Calculated properties

[WC] rutile TiO2 [P4_2/mnm], +1.5% axial strain along [001] at fixed cross-section: E_strained − E_unstrained = 3.490 meV atom⁻¹, uniaxial stress (+ tensile, − compressive) = 7.120 GPa
[r2SCAN] MgZn2HgSe4 [Pmm2], +1% biaxial strain in the (001) plane: E_strained − E_unstrained = 0.852 meV atom⁻¹, avg. in-plane stress (+ = tension) = 0.585 GPa
[PBE] rhombohedral CdPbSSe [R3m], +2% axial strain along [0001] at fixed cross-section: E_strained − E_unstrained = 2.337 meV atom⁻¹, uniaxial stress (+ tensile, − compressive) = 1.484 GPa
[SevenNet-l3i5 (machine-learned potential)] monoclinic Al6WZr [C2/m], -1% (001) biaxial strain: E_strained − E_unstrained = 1.236 meV atom⁻¹, avg. in-plane stress (+ = tension) = -1.260 GPa
[SevenNet-0 (machine-learned potential)] monoclinic RbCsGe2Cl6 [Pm], +1.6% strain applied along the [100] axis: E_strained − E_unstrained = 0.296 meV atom⁻¹, uniaxial stress (+ tensile, − compressive) = 0.162 GPa
[LDA] orthorhombic ordered Sn0.375Si0.625 [Cmm2], -1% strain applied along the [100] axis: E_strained − E_unstrained = 0.902 meV atom⁻¹, uniaxial stress (+ tensile, − compressive) = -1.189 GPa
[revPBE] ferroelectric NbLiO3, +2.4% (11-20) biaxial strain: E_strained − E_unstrained = 7.213 meV atom⁻¹, avg. in-plane stress (+ = tension) = 4.267 GPa
[rev-vdW-DF2] trigonal MoWSe2Te2 [P3m1], +2% (0001) biaxial strain (remark: doubtful): E_strained − E_unstrained = 9.838 meV atom⁻¹
[MACE-MPA-0 (machine-learned potential)] In5GaAlN7 [R3m], -2.4% biaxial strain in the (0001) plane: E_strained − E_unstrained = 13.18 meV atom⁻¹, avg. in-plane stress (+ = tension) = -6.130 GPa
[SevenNet-l3i5 (machine-learned potential)] orthorhombic Sn2CuAg5 [Pmm2], +3% strain applied along the [100] axis: E_strained − E_unstrained = 1.673 meV atom⁻¹, uniaxial stress (+ tensile, − compressive) = 0.882 GPa
[PET-OMAD-S (machine-learned potential)] Ti2CdPb [Pmmm], +1.5% biaxial strain in the (001) plane, other dimensions held: E_strained − E_unstrained = 5.447 meV atom⁻¹, avg. in-plane stress (+ = tension) = 2.960 GPa
[SevenNet-0 (machine-learned potential)] orthorhombic InCuF4 [Cmmm], +1.8% shear deformation between [010] and [100]: E_strained − E_unstrained = -0.026 meV atom⁻¹, τ = 0.036 GPa
[PBEsol] H4MgCdO4, two-dimensional (2D) nanosheet, in-plane ε_xx = ε_yy = +1%: E_strained − E_unstrained = 0.666 meV atom⁻¹, avg. in-plane σ_2D (tension > 0) = 0.782 N/m
[PET-MAD-S 1.6+D3(BJ) (machine-learned potential)] trigonal ordered In0.75Ga0.25Se [P3m1], +1% (0001) biaxial strain, out-of-plane dimension fixed: E_strained − E_unstrained = 1.665 meV atom⁻¹, avg. in-plane stress (+ = tension) = 0.924 GPa
[PBEsol] orthorhombic SnHfO4 [Cmmm], +3% (001) biaxial strain, out-of-plane dimension fixed: E_strained − E_unstrained = 26.68 meV atom⁻¹, avg. in-plane stress (+ = tension) = 11.10 GPa
[r2SCAN] cubic TiHfPb2O6 [Fm-3m], +1.2% strain applied along the [110] axis: E_strained − E_unstrained = 1.002 meV atom⁻¹, uniaxial stress (+ tensile, − compressive) = 2.272 GPa
[PET-OMAD-S (machine-learned potential)] monoclinic Ga2In2N3As [Pm], +1.5% axial strain along [100] at fixed cross-section: E_strained − E_unstrained = 2.351 meV atom⁻¹, uniaxial stress (+ tensile, − compressive) = 3.098 GPa
[revPBE] trigonal Ga5InP5As [P3m1], +1% strain applied along the [0001] axis: E_strained − E_unstrained = 0.907 meV atom⁻¹, uniaxial stress (+ tensile, − compressive) = 1.302 GPa
[PET-MAD-S 1.6 (machine-learned potential)] monoclinic GaInTeSe [P2/m], +1.6% axial strain along [001] at fixed cross-section: E_strained − E_unstrained = 1.174 meV atom⁻¹, uniaxial stress (+ tensile, − compressive) = 0.901 GPa
[GFN1-xTB (tight binding)] TiN, +1.6% (111) biaxial strain: E_strained − E_unstrained = 6.152 meV atom⁻¹, avg. in-plane stress (+ = tension) = 5.900 GPa
[CHGNet 0.3.0 (machine-learned potential)] trigonal V2CrTa2N5 [P3m1], +0.5% strain applied along the [0001] axis: E_strained − E_unstrained = 0.263 meV atom⁻¹, uniaxial stress (+ tensile, − compressive) = 1.725 GPa
[PET-OMAD-S (machine-learned potential)] V2O5, two-dimensional (2D) nanosheet, uniaxial strain ε_xx = -1.5%, x ∥ shortest lattice vector: E_strained − E_unstrained = 1.371 meV atom⁻¹, uniaxial stress (tension positive) = -0.994 N/m
[PBEsol+D3(BJ)] rhombohedral Bi3Sb [R3m], +1.5% (0001) biaxial strain, out-of-plane dimension fixed: E_strained − E_unstrained = 5.943 meV atom⁻¹, avg. in-plane stress (+ = tension) = 1.801 GPa
[PBEsol+D3(BJ)] hexagonal ordered CdS0.5Se0.5 [P-6m2], +2.4% (0001) biaxial strain, out-of-plane dimension fixed: E_strained − E_unstrained = 12.89 meV atom⁻¹, avg. in-plane stress (+ = tension) = 3.806 GPa
[PBE] trigonal GaInPSb [P3m1], +2.4% (0001) biaxial strain: E_strained − E_unstrained = 11.17 meV atom⁻¹, avg. in-plane stress (+ = tension) = 2.591 GPa
[PBE+D3] 3C-SiC [F-43m], -3% biaxial strain in the (001) plane: E_strained − E_unstrained = 27.26 meV atom⁻¹, avg. in-plane stress (+ = tension) = -14.39 GPa
[SevenNet-l3i5 (machine-learned potential)] kesterite-type SnHgCu2Se4, +1% (001) biaxial strain: E_strained − E_unstrained = 0.742 meV atom⁻¹, avg. in-plane stress (+ = tension) = 0.463 GPa
[PBEsol] α-B [R-3m], +0.75% strain applied along the [1-100] axis: E_strained − E_unstrained = 0.357 meV atom⁻¹, uniaxial stress (+ tensile, − compressive) = 3.278 GPa
[PBE] monoclinic NiAs2 [C2/c], +3% strain applied along the [001] axis: E_strained − E_unstrained = 12.22 meV atom⁻¹, uniaxial stress (+ tensile, − compressive) = 7.000 GPa
[rigid-ion Morse (force field)] orthorhombic ordered Mg0.5Zn0.5O [Pmc2_1], +0.8% strain applied along the [100] axis: E_strained − E_unstrained = 0.205 meV atom⁻¹, uniaxial stress (+ tensile, − compressive) = 0.697 GPa
[PET-OMat-S (machine-learned potential)] orthorhombic SnGeSc2Sb2S8 [C222], +1.5% (001) biaxial strain: E_strained − E_unstrained = 2.811 meV atom⁻¹, avg. in-plane stress (+ = tension) = 1.279 GPa
[vdW-DF-cx] hexagonal AuCaAs [P6_3/mmc], +2% (10-10) biaxial strain: E_strained − E_unstrained = 5.886 meV atom⁻¹, avg. in-plane stress (+ = tension) = 2.004 GPa